Calculated properties

Crystal	Space group	System	Functional	Remark	Result
ordered Hf<sub>0.5</sub>Zr<sub>0.5</sub>O<sub>2</sub>(010)	#11	d<sub>slab</sub> = 7.2 Å	CHGNet 0.3.0+D3(BJ) (machine-learned potential)	-	specific surface energy 1.15 J/m²
ordered GaP<sub>0.4</sub>As<sub>0.6</sub>(100)	#44	d<sub>slab</sub> = 5.9 Å	DFT-PBE	-	IP 5.07 eV
InGaSTe	-	two-dimensional crystal	DFT-PBE	doubtful	E<sub>vac</sub> − E<sub>CBM</sub> 3.58 eV
ordered Ga<sub>0.5</sub>Al<sub>0.5</sub>P	#160	neutral aluminum on the gallium site (Al<sub>Ga</sub>), 28-atom cell, chemical potentials of the pure elements	PET-OMat-S (machine-learned potential)	-	E<sub>f</sub> -0.41 eV
1H-CaAlSi	-	substitutional germanium on the silicon site (Ge<sub>Si</sub>), 1 out of 8	PBE+D3	-	substitutional energy -0.17 eV
MgCdSSe	P3m1	(11-20) surface, 4.2 Å film	DFT-PBE	doubtful: it includes the strain energy of another functional's geometry	specific surface energy 0.32 J/m²
Ti<sub>2</sub>PdZn	#123	neutral zinc on the titanium site (Zn<sub>Ti</sub>), 32-atom supercell at +2% (001) epitaxial strain	DFT-PBEsol	-	density of states within about 0.4 eV of the Fermi energy 1.072 states/eV per atom
C15 MgCu<sub>2</sub>	-	neutral oxygen interstitial (O<sub>i</sub>), in the magnesium-rich limit, using a cell of 24 atoms	DFT-PBE	-	E<sub>f</sub> -1.92 eV